r2SCAN-D4//ωB97X-D3(BJ) gives the formation of AlH(CH2)(CH3) and NH3 from AlH(CH3)2 and NH2 via gas-phase abstraction (remark: the same calculation in ωB97M-V missed its lab check on activation energies; the saddle lies below the separated products) an enthalpy of activation at 298 K (doublet pathway, from separated reactants) of -57.6 kJ/mol. PW6B95-D3(BJ)//ωB97X-D3(BJ) predicts that the homogeneous gas-phase protolytic reaction between PtCl2(CO)2 and HI producing PtClI(CO)2 and HCl (remark: the same calculation in ωB97M-V missed its lab check on activation energies) has an enthalpic barrier at 298 K from infinitely separated reactants along the singlet reaction path of 48.8 kJ/mol. ωB97M-V//ωB97X-D3(BJ) predicts that the reaction In(CH3)3(g) + SiHCl3(g) → In(SiCl3)(CH3)2(g) + CH4(g) (remark: not checked against measurements) has an enthalpic barrier at 298 K from infinitely separated reactants along the singlet reaction path of 136.0 kJ/mol. ωB97M-V//ωB97X-D3(BJ) gives the gas-phase oxidative addition of H2O to RhCl(CO) to form RhH(OH)Cl(CO) (remark: this method missed its lab check on activation energies) an enthalpic barrier at 298 K from infinitely separated reactants along the singlet reaction path of 59.7 kJ/mol. CCSD(T)//PBE0-D3(BJ) gives the gas-phase reaction AsH2(tBu) + H2O → AsH(tBu)(OH) + H2 (remark: not checked against measurements; the barrier from the reactants' complex may be much higher) an enthalpy of activation at 298 K (one step, relative to separated reactants) of 239.8 kJ/mol. PW6B95-D3(BJ)//ωB97X-D3(BJ) predicts that the homogeneous gas-phase protolytic reaction between TiBr4 and HI producing TiBr3I and HBr (remark: the same calculation in ωB97M-V missed its lab check on activation energies) has an enthalpic barrier at 298 K from infinitely separated reactants along the singlet reaction path of 54.6 kJ/mol. r2SCAN-D4//ωB97X-D3(BJ) predicts that the gas-phase reaction MoO2Br2 + cyclo[OSiH2OSiH2OSiH2] → MoO2(OSiH2OSiH2OSiH2Br)Br (second reactant: a molecular model of a siloxane ring of three Si; surface modeled: silica) (remark: not checked against measurements) has an enthalpic barrier at 298 K from infinitely separated reactants along the singlet reaction path of 87.1 kJ/mol. ωB97M(2)//PBE0-D3(BJ) predicts that the gas-phase reaction PH2(NHMe) → PH + MeNH2 (remark: not checked against measurements; the products need a change of spin) has a Δ‡H at 298 K (one step) of 233.1 kJ/mol. CCSD(T)//ωB97X-D3(BJ) predicts that the gas-phase protolysis SiCl(CH3)3 + CH3OH → Si(CH3)3(OCH3) + HCl (remark: the same calculation in ωB97M-V missed its lab check on activation energies) has an enthalpic barrier at 298 K from infinitely separated reactants along the singlet reaction path of 94.5 kJ/mol. PBE0-D3(BJ) gives the gas-phase reaction MoBr4 + NH3 → MoBr3(NH2) + HBr (remark: not checked against measurements; the barrier from the reactants' complex may be much higher) an enthalpy of activation at 298 K (one step, relative to separated reactants) of 60.6 kJ/mol and an entropy of the transition state relative to the separated reactants at 298 K and 1 bar, single step of -131 J/(mol K). ωB97M-V//PBE0-D3(BJ) gives the gas-phase reaction Sb(vinyl)3 → SbH(vinyl)2 + C2H2 (remark: not checked against measurements) a Δ‡H at 298 K (one step) of 314.0 kJ/mol, a ΔG‡ (298 K, 1 bar), one step of 313 kJ/mol, a ΔG‡ (500 K, 1 bar), one step of 311 kJ/mol and a ΔG‡ (700 K, 1 bar), one step of 308 kJ/mol. ωB97M-V//PBE0-D3(BJ) predicts that the gas-phase reaction Te(NMe2)2 + NH3 → Te(NH2)(NMe2) + HNMe2 (remark: not checked against measurements; the barrier from the reactants' complex may be much higher) has an enthalpy of activation at 298 K (one step, relative to separated reactants) of 79.5 kJ/mol, a one-step Gibbs free energy barrier at 298 K and 1 bar relative to the separated reactants of 125 kJ/mol, a one-step Gibbs free energy barrier at 500 K and 1 bar relative to the separated reactants of 156 kJ/mol and a one-step Gibbs free energy barrier at 700 K and 1 bar relative to the separated reactants of 186 kJ/mol. ωB97M-V//ωB97X-D3(BJ) predicts that the gas-phase silylation B(CH3)3 + Si2H6 → CH3B(CH3)SiH3 + SiH3CH3 (remark: not checked against measurements) has an enthalpic barrier at 298 K from infinitely separated reactants along the singlet reaction path of 157.1 kJ/mol. CCSD(T)//PBE0-D3(BJ) gives the gas-phase reaction Ti(NMe2)(OMe)3 → TiH(OMe)3 + MeN=CH2 (remark: not checked against measurements) a Δ‡H at 298 K (one step) of 187.1 kJ/mol. PBE0-D3(BJ) gives the gas-phase reaction AlH2(dmap) → AlH(CH3N(CH3)CH2CH(CH2)O) + H2 (dmap: 1-dimethylamino-2-propoxide) (remark: the same calculation in ωB97M-V missed its lab check on main-group barriers) a one-step enthalpy of activation, 298 K of 240.7 kJ/mol and a ΔS‡ at 298 K and 1 bar for one step of -21 J/(mol K). PBE0-D3(BJ) predicts that the gas-phase reaction TiCp(OMe)3 → TiCpH(OMe)2 + HCHO (remark: not checked against measurements) has a Δ‡H at 298 K (one step) of 220.4 kJ/mol and a Δ‡S (one step, 298 K, 1 bar) of -22 J/(mol K). PW6B95-D3(BJ)//ωB97X-D3(BJ) predicts that the gas-phase addition pathway from MoO2Cl2 + SiH4 to MoH(O)(SiH3O)Cl2 (remark: not checked against measurements) has an enthalpic barrier at 298 K from infinitely separated reactants along the singlet reaction path of 78.1 kJ/mol. ωB97M(2)//ωB97M-V predicts that the gas-phase reaction Cu(iPr-amd)2 + H2O → Cu(OH)(iPr-amd) + HiPr-amd (iPr-amd: N,N'-diisopropylacetamidinato) (remark: not checked against measurements; the saddle lies below the separated products; the reactants first form a complex; the barrier from the reactants' complex may be much higher) has an enthalpy of activation at 298 K (one step, relative to separated reactants) of -32.3 kJ/mol. ωB97M-V//PBE0-D3(BJ) predicts that the gas-phase reaction Pt(acac)2 + HF → PtF(acac) + Hacac (acac: acetylacetonato) (remark: not checked against measurements; the saddle lies below the separated products; a lower saddle may have been missed; the barrier from the reactants' complex may be much higher) has an enthalpy of activation at 298 K (one step, relative to separated reactants) of 99.4 kJ/mol, a one-step Gibbs free energy barrier at 298 K and 1 bar relative to the separated reactants of 136 kJ/mol, a one-step Gibbs free energy barrier at 500 K and 1 bar relative to the separated reactants of 163 kJ/mol and a one-step Gibbs free energy barrier at 700 K and 1 bar relative to the separated reactants of 189 kJ/mol. PBE0-D3(BJ) gives the gas-phase reaction BMe3 + NH3 → BMe2(NH2) + CH4 (remark: not checked against measurements; the barrier from the reactants' complex may be much higher) an enthalpy of activation at 298 K (one step, relative to separated reactants) of 79.3 kJ/mol and an entropy of the transition state relative to the separated reactants at 298 K and 1 bar, single step of -169 J/(mol K). CCSD(T)//PBE0-D3(BJ) predicts that the gas-phase reaction Si(NiPr2)(OMe)3 → Si(NHiPr)(OMe)3 + propene (remark: not checked against measurements) has a Δ‡H at 298 K (one step) of 291.0 kJ/mol. ωB97M-V//PBE0-D3(BJ) predicts that the gas-phase reaction Ta(tBu)Cl4 → TaHCl4 + Me2C=CH2 (remark: not checked against measurements) has a Δ‡H at 298 K (one step) of 88.2 kJ/mol, a ΔG‡ (298 K, 1 bar), one step of 94 kJ/mol, a ΔG‡ (500 K, 1 bar), one step of 98 kJ/mol and a ΔG‡ (700 K, 1 bar), one step of 102 kJ/mol. r2SCAN-D4//PBE0-D3(BJ) predicts that the gas-phase reaction Pt(CH3)3Cp → Pt(CH3)2 + cyclo[CH(CH3)CHCHCHCH] (remark: the same calculation in ωB97M-V missed its lab check on main-group barriers) has a one-step enthalpy of activation, 298 K of 191.8 kJ/mol. PW6B95-D3(BJ)//ωB97X-D3(BJ) gives the gas-phase insertion Si(CH3)3(N(CH3)2) + SiCl2 → CH3N(CH3)Si(CH3)2SiCl2CH3 (remark: the same calculation in ωB97M-V missed its lab check on activation energies) an enthalpic barrier at 298 K from infinitely separated reactants along the singlet reaction path of 72.2 kJ/mol. r2SCAN-D4//PBE0-D3(BJ) predicts that the gas-phase reaction Al(acac)Cl2 → Al(CH3)Cl2 + CH3C(O)CHCO (acac: acetylacetonate) (remark: the same calculation in ωB97M-V missed its lab check on main-group barriers; the saddle lies below the separated products; a bond opens before this saddle, over an unknown barrier) has a one-step enthalpy of activation, 298 K of 267.3 kJ/mol. PW6B95-D3(BJ)//ωB97X-D3(BJ) predicts that the reaction ZrCl4(g) + SiH4(g) → Zr(SiH3)Cl3(g) + HCl(g) (remark: not checked against measurements; the saddle lies below the separated products) has an enthalpic barrier at 298 K from infinitely separated reactants along the singlet reaction path of 189.9 kJ/mol. ωB97M-V//PBE0-D3(BJ) in PySCF gives the gas-phase reaction Al(CH3CH(CH3)O)(N(CH3)2)2 → AlH(CH3CH(CH3)O)(N(CH3)2) + CH3NCH2 (remark: this method missed its lab check on main-group barriers) a one-step enthalpy of activation, 298 K of 178.4 kJ/mol. ωB97M(2)//PBE0-D3(BJ) predicts that the gas-phase reaction SiH3(OEt) → SiH2 + EtOH (remark: not checked against measurements) has a Δ‡H at 298 K (one step) of 320.0 kJ/mol. PBE0-D3(BJ) gives the gas-phase reaction TaF4(NEt2) → TaF4(NHEt) + C2H4 (remark: not checked against measurements) a Δ‡H at 298 K (one step) of 284.9 kJ/mol and a Δ‡S (one step, 298 K, 1 bar) of 11 J/(mol K). PBE0-D3(BJ)//ωB97X-D3(BJ) gives the vapor-phase ligand metathesis of MoO2I2 with Zn(C2H5)2 giving MoO2(C2H5)I and Zn(C2H5)I (remark: not checked against measurements) an enthalpic barrier at 298 K from infinitely separated reactants along the singlet reaction path of -0.1 kJ/mol. CCSD(T)//PBE0-D3(BJ) gives the gas-phase reaction SnEt4 + NH3 → SnEt3(NH2) + C2H6 (remark: not checked against measurements; the barrier from the reactants' complex may be much higher) an enthalpy of activation at 298 K (one step, relative to separated reactants) of 175.2 kJ/mol. PW6B95-D3(BJ)//ωB97X-D3(BJ) predicts that the gas-phase reaction RuO4 + HOSiH2OSiH2OH → RuO3(OSiH2OSiH2OH)(OH) (second reactant: a molecular model of a pair of neighbouring silanols; surface modeled: silica) (remark: not checked against measurements; a proton relay through the neighboring OH wasn't searched, and can be far lower) has an enthalpic barrier at 298 K from infinitely separated reactants along the singlet reaction path of 104.8 kJ/mol.